Simulation summary

When NiPbCl6 (R-3) is calculated with GGA-PBEsol (remark: doubtful: the gap is so narrow that the bands may be inverted), the electron effective mass is 0.62 electron masses. When C$_3$Ge$_2$InNSi (Pm) is calculated with optB86b-vdW, the electron effective mass is 0.36 electron masses. We ran TM on BeGe$_2$P$_4$Sn (I$\bar{4}$) (remark: doubtful: it relaxed to a cell whose proportions differ from the given one's by over 8%) and found that its density of states within about 0.2 eV of the Fermi level is 0.347 states/eV per atom. When AgCuSe$_6$ (C2/m) (+2% biaxial strain in the (100) plane) is calculated with vdW-DF2, the density of states within about 0.2 eV of the Fermi level is 0.347 states/eV per atom. When MoAlGe (I4mm) is calculated with PBEsol+SOC, the volume is 14.9 Å³ per atom. We ran DFT-LDA on La$_3$Mg$_2$O$_8$Y (Amm2) and found that its calculated band gap is 2.47 eV. When Ba$_2$GaOSr (P4/mmm) is calculated with MS-PBEl, the density of states within about 0.2 eV of the Fermi level is 0.724 states/eV per atom. When InNi$_4$Si$_3$Y$_2$ (P$\bar{4}$m2) is calculated with SevenNet-l3i5 (machine-learned potential), the formation energy is -0.70 eV per atom.